First-principles data

At the r2SCAN+U+rVV10 level, CsTi(C2O4)2·5H2O (space group P21/m) shows a mean Bader charge (Cs) of 0.91 e, a mean Bader charge (Ti) of 2.14 e, a mean Bader charge (H) of 0.64 e, a mean Bader charge (C) of 1.75 e and a mean Bader charge (O) of -1.27 e.
According to DFT-r2SCAN, EuCoOSe (space group P6$_3$mc, hexagonal) has a mean Bader charge (Eu) of 1.66 e, a mean Bader charge (Co) of 0.79 e, a mean Bader charge (O) of -1.34 e and a mean Bader charge (Se) of -1.11 e.
At the DFT-r2SCAN level, Sr$_3$Pt$_2$O$_6$ (space group C2/c, monoclinic) shows a mean Bader basin volume (Sr) of 16.3 Å³, a mean Bader basin volume (Pt) of 16.0 Å³ and a mean Bader basin volume (O) of 13.0 Å³.
According to DFT-r2SCAN, Ba$_4$Au$_3$Sn (space group Pmm2, orthorhombic) (remark: metallic, and in good metals electrons carry most of the heat) has a bulk over shear modulus of 2.69, a longitudinal sound speed of 2.55 km/s, a transverse sound speed of 1.27 km/s, a mean sound speed of 1.43 km/s, a Debye temperature of 130 K and a minimum lattice thermal conductivity of 0.26 W/(m K).
According to DFT-r2SCAN, CeIr3 (space group P63/mmc) has a formation energy of -0.66 eV/atom.
At the r2SCAN+U+rVV10 level, MgCo$_2$Mn$_4$O$_{12}$ (space group C2, monoclinic) shows a hole mass (along a) of 3.1 m_e and a hole mass (along b) of 3.2 m_e.
At the r2SCAN+rVV10 level, C$_{26}$H$_{14}$Cl$_2$N$_2$O$_4$ (space group P-1, triclinic) shows an elastic constant (C45) of 0.5 GPa, an elastic constant (C46) of -0.9 GPa and an elastic constant (C56) of 0.2 GPa.
According to r2SCAN+U, Fe$_3$SnV$_2$(PO$_4$)$_6$ (space group P1, triclinic) has a sizes of spin moments (with spin-orbit coupling, Fe) of 3.99 μB.
At the DFT-r2SCAN level, CeCoAl (space group C2/m, monoclinic) shows a permittivity at 633 nm (ε1) of 8.3 and a permittivity at 633 nm (ε2) of 20.
At the DFT-r2SCAN level, TiIr$_4$Zn$_2$Ge (space group P4/mmm, tetragonal) shows a states at the Fermi level of 0.26 per eV per atom.
According to r2SCAN+rVV10, BaK2Se4U (space group P2/m, monoclinic) has an energy above hull of 32 meV/atom, a cohesive energy of 4.38 eV/atom and a density of 4.91 g/cm³.
According to r2SCAN+U shifted to the HSE06 gap, Na$_2$CeNpCl$_8$ (space group P-1, triclinic) has an onset of direct absorption at 1 per μm of 3.49 eV, a calculated onset above band gap of 0.02 eV, an onset of direct absorption at 10 per μm of 5.69 eV, a direct absorption at 589 nm of 0.00 per μm and an efficiency of an ideal solar cell 0.5 μm thick by direct absorption of 0.8 %.
At the r2SCAN+rVV10 level, PbBi$_2$Se$_2$S$_2$ (space group R-3m, rhombohedral) shows a mean Bader basin volume (Pb) of 24.1 Å³, a mean Bader basin volume (Bi) of 23.6 Å³, a mean Bader basin volume (Se) of 33.4 Å³ and a mean Bader basin volume (S) of 27.2 Å³.
At the DFT-r2SCAN level, Nb$_6$AlSn (space group Amm2, orthorhombic) shows a wavelength (dip in reflectance) of 470 nm and a reflectance (dip in reflectance) of 51 %.
According to DFT-r2SCAN, PdAu$_6$In (space group Amm2, orthorhombic) has an electrons per atom (filled shells, Pd 4d) of 9.5, a band centre from the Fermi level (filled shells, Pd 4d) of -2.43 eV, an electrons per atom (filled shells, Au 5d) of 9.7, a band centre from the Fermi level (filled shells, Au 5d) of -4.46 eV, an electrons per atom (filled shells, In 5s) of 1.3 and a band centre from the Fermi level (filled shells, In 5s) of -6.23 eV.
At the r2SCAN with spin–orbit coupling level, KCa$_2$ReN$_4$ (space group Pmn2$_1$, orthorhombic) shows a valence spin splitting of 1 meV and a conduction spin splitting of 6 meV.